DFT results

Formula, Space group, Method, Energy of mixing from SiS2 and SiSe2 in the I-42d structure [meV/atom]
orthorhombic SSeSi, I2_12_12_1, PBEsol+D3, 5.548